Computed values

When Ni$_{2}$FeS$_{3}$ (C222$_{1}$) is calculated with r2SCAN meta-GGA, the magnetization M is 0.00 Bohr magnetons per atom.

We ran r2SCAN+U on Cu$_{2}$PdO$_{4}$ (Imma) (remark: the magnetic order is undecided) and found that its magnetization M is 0.29 Bohr magnetons per atom.